DFT results

Within HSE06 on r²SCAN+rVV10 geometries, La-doped m-ZrO2 (P21/c), 6.25 cat% La, with 1.56% compensating O vacancies (on a (001) polar-phase template at -1% epitaxial strain, in its own energetically favored orientation, one Zr30La2O63 quasirandom configuration) (remark: not checked against measurements) is found to have a total energy relative to the ferroelectric orthorhombic (Pca2_1) film of -23.2 meV per formula unit.